Calculated properties

Cd<sub>2</sub>Zn<sub>2</sub>SeTe<sub>3</sub> [P3m1, #156], substitutional antimony on the tellurium site (SbTe) (site 2 of 3), on 1 of 12 sublattice sites
functional: r²SCAN+D3(BJ)-ATM
substitution energy: 1.54 eV

Mg<sub>2</sub>RhGa intermetallic [P6<sub>3</sub>/mmc, #194], substitutional lead on the gallium site (PbGa), on 1 of 8 sublattice sites
functional: GAM
remark: doubtful: it includes the strain energy of another functional's geometry
substitution energy: 1.10 eV

FeCoHfSi2 [I-4m2], (100) surface, 5.6 Å film
functional: HISS
remark: doubtful: it includes the strain energy of another functional's geometry
surface energy: 3.09 J/m²

Ag5Cu3 [I4mm]
functional: r²SCAN+SOC
density of states within about 0.2 eV of the Fermi level: 0.249 states/eV per atom

Cs<sub>5</sub>HBr<sub>4</sub> [I4/mmm, #139], (110) slab, d<sub>slab</sub> = 10.7 Å
functional: HISS+SOC
calculated band gap: 3.72 eV

BeZnCd<sub>2</sub>SeTe<sub>3</sub> [Cm, #8]
functional: HSE06
bulk modulus: 47 GPa

post-perovskite MgGeO<sub>3</sub>, (110) slab, d<sub>slab</sub> = 5.4 Å
functional: HSE06
mean distance to the nearest neighbour: 1.831 Å
distance between the film's outermost nuclei: 4.535 Å
shortest distance between two atoms: 1.747 Å

RbMgSb (rubidium magnesium antimonide) [P4/nmm, #129]
functional: PET-OMAD-S (machine-learned potential)
elastic constant C44: 9.80 GPa
Poisson's ratio (Hill average): 0.246
longitudinal speed of sound in a polycrystal: 3.146 km/s
transverse speed of sound in a polycrystal: 1.826 km/s
elastic Debye temperature: 188.0 K

Ta<sub>4</sub>CoSi (tantalum cobalt silicide) [I422, #97], (100) slab, d<sub>slab</sub> = 6.1 Å
functional: MACE-MPA-0 (machine-learned potential)
surface energy: 2.82 J/m²

Ti5RuFe4 [P4/mmm], (110) surface, 8.3 Å film
functional: LDA
density of states within about 0.2 eV of the Fermi level: 0.864 states/eV per atom

W<sub>2</sub>Cr intermetallic, (101) film, t<sub>film</sub> ≈ 12 Å, surface ∥ parent {310}_cubic
functional: PBEsol
density of states within about 0.2 eV of the Fermi level: 0.764 states/eV per atom

YCuSi (yttrium copper silicide) [P-6m2, #187]
functional: r2SCAN
density of states within about 0.2 eV of the Fermi level: 0.509 states/eV per atom
mean Fermi velocity: 4.730 10⁵ m/s

Rb3As2 [C2/c], neutral H interstitial, 30-atom cell, As-rich
functional: PBEsol
formation energy: -0.29 eV

beta-W-type Nb<sub>3</sub>In, substitutional vanadium on the indium site, 12.5% V doping
functional: optB88-vdW
density of states within about 0.4 eV of the Fermi level: 1.195 states/eV per atom

ordered Hg<sub>0.5</sub>Zn<sub>0.5</sub>Se [I-42d, #122], (110) slab, d<sub>slab</sub> = 10.4 Å
functional: HSE06
surface energy: 0.25 J/m²

TaCoCuAl intermetallic [P4mm, #99], substitutional gold on the cobalt site (AuCo), on 1 of 8 sublattice sites
functional: TM
remark: doubtful: it includes the strain energy of another functional's geometry
substitution energy: 1.08 eV